First-principles data

BiSc4TeSeS [P2/m, no. 10]
functional: PET-OMAD-S (machine-learned potential)
remark: without LO-TO splitting
ω_max(Γ): 310 cm⁻¹

PtCo2GeSi2 [P4/mmm, no. 123]
functional: MS0
density of states within about 0.2 eV of the Fermi energy: 0.559 states/eV per atom

RnF3 [P21/c, no. 14]
functional: rVV10
calculated electronic band gap: 2.39 eV

Tl3RbI4 [Cmmm, no. 65]
functional: SevenNet-0 (machine-learned potential)
Voigt–Reuss–Hill shear modulus: 2.72 GPa
E_Hill: 7.60 GPa
Poisson's ratio ν_H in the Hill approximation: 0.396
longitudinal wave velocity of the polycrystalline aggregate: 1.722 km s⁻¹
shear sound speed (polycrystalline): 0.714 km s⁻¹
Θ_D (elastic): 66.67 K

Mo5Hf [Cmmm, no. 65]
functional: AM05
V/N: 15.9 A^3/atom

Au5Ag5Pt2 [Pmmm, no. 47], +2% uniaxial strain along [010]
functional: r2SCAN meta-GGA
V/N: 17.1 A^3/atom

MgSc3O [Cmmm]
functional: DFT (PBEsol)
V/N: 17.8 A^3/atom

SnCdSeTe [R3m]
functional: DFT-LDA
density of states within about 0.2 eV of the Fermi energy: 0.141 states/eV per atom

Lu3IrCo2 [P-3m1], on the lattice of Sc3IrCo2
functional: DFT (PBEsol)
mean nearest-neighbor separation: 2.662 angstrom
first-shell ⟨d⟩ at the Lu site: 2.839 angstrom

Cd2Mg3S5 [R3m, no. 160]
functional: r2SCAN+rVV10
E_f: -1.28 eV/atom

MgHg2Zn2Se5 [R3m]
functional: DFT (PBEsol)
min. optical phonon freq. at Γ (imag. as negative): 18.41 cm⁻¹

Sb2O3 [P21/m, no. 11], at 6 GPa
functional: r2SCAN+D3(BJ)
a-axis length: 6.525 angstrom
b-axis lattice constant: 7.211 angstrom
cell length c: 6.623 angstrom
crystallographic density D_x: 6.484 g cm⁻³
mean nearest-neighbor separation: 1.979 angstrom
d_min(Sb–first shell): 1.962 angstrom
observed: Sb2O3 (valentinite, Pccn) at ambient pressure: density 5.8292 g/cm³ (298 K, X-ray diffraction)

SnTe [Pnma], +1.6% biaxial strain in the (100) plane
functional: r2SCAN+rVV10
strain energy E_s: 3.484 meV/atom
average in-plane normal stress (+ tensile, − compressive): 1.049 GPa

AlCo8Nb2Ta [R3m, no. 160], +1% uniaxial strain along [0001]
functional: MACE-MPA-0 (machine-learned potential)
V/N: 12.5 A^3/atom

TlLiKP [R3m, no. 160]
functional: HSE06 hybrid DFT
V/N: 26.9 A^3/atom

NiCo2Mo [P4/mmm, no. 123]
functional: MS1
mean Fermi velocity ⟨v_F⟩: 2.129 10⁵ m/s

AlFeNaH6 [P312, no. 149], -0.75% biaxial strain in the (0001) plane
functional: TASK
electron band mass: 1.14 m_e

In2FeS4 [I-4, no. 82], -1.5% biaxial strain in the (110) plane
functional: PBEsol+DMFT
largest local d moment surviving at long times in the paramagnet: 3.408 Bohr magnetons
max. d-shell μ_inst: 3.475 Bohr magnetons

C6H22Br4N2Sn [P-1, no. 2], at 2 GPa
functional: r2SCAN+D3(BJ)
min. optical phonon freq. at Γ (imag. as negative): 40.60 cm⁻¹

zinc-blende CdS, +1% uniaxial strain along [110]
functional: mBJ
calculated electronic band gap: 2.57 eV
observed: unstrained CdS (sphalerite, F-43m): band gap 2.42 eV (298 K)

Zn2CdMgSe4 [I-4m2, no. 119]
functional: TASK
calculated minimum direct band gap: 1.326 eV

AlIn2BAs4 [Amm2, no. 38]
functional: PET-MAD-S 1.6 (machine-learned potential)
V/N: 22.9 A^3/atom

Zr3VSe5Te3 [P3m1, no. 156]
functional: PBEsol+DMFT
largest local d moment surviving at long times in the paramagnet: 1.721 Bohr magnetons
max. d-shell μ_inst: 2.357 Bohr magnetons
quasiparticle mass enhancement: 2.728

ZnCdMg4S6 [P2/m, no. 10], at 4 GPa
functional: r2SCAN meta-GGA
calculated electronic band gap: 2.04 eV